Simulation summary

According to DFT-r2SCAN, B in bcc Mo (at the Σ13 (431)[-111] STGB) (0.99 solute atoms per nm²) (remark: this method missed its lab check) has a segregation energy from its most stable site in bulk Mo (negative if bound) (most stable site) of -2.60 eV.